First-principles data

According to MACE-MPA-0 (machine-learned potential), CoCu [P-6m2] has a bulk modulus of 162 GPa.